Within DFT (r2SCAN), Hf3Zr3Pd2Si8 (hafnium zirconium palladium silicide) (Pm) is found to have a N(E) within ~0.4 eV of EF of 0.361 states/eV per atom.
B2NAs (Pm) was studied in DFT (LDA), where its N(E) within ~0.4 eV of EF equals 0.122 states/eV per atom.